Computed values

At the PBE0-D3(BJ)//ωB97X-D3(BJ) level, the Cl⁻ + SnHCl⁺ (rearranged) ion-pair channel of gas-phase SnHCl2 under electron impact (remark: not checked against measurements) shows a thermochemical threshold at 0 K of 7.50 eV.

At the r2SCAN-D4//ωB97X-D3(BJ) level, the electron-attachment-induced cleavage of vapor-phase TiCl2(OH)2 into neutral TiCl(OH)2 and the atomic chlorine anion (remark: not checked against measurements) shows a thermochemical threshold at 0 K of 0.79 eV.

According to B2GP-PLYP-D3(BJ)//ωB97X-D3(BJ), the appearance of I⁺ from gaseous WO2I2 under electron impact (co-products: WO2I + 2 e⁻) (remark: not checked against measurements; includes a large, rough spin-orbit shift) has a thermochemical threshold at 0 K of 13.79 eV.

According to CCSD(T)//ωB97X-D3(BJ), the gas-phase dissociative ionization e⁻ + ReO3(OMe) → ReO3 + OCH3⁺ (rearranged) + 2 e⁻ (remark: not checked against measurements; some of this molecule's thresholds have a large triples correction) has a thermochemical threshold at 0 K of 11.34 eV.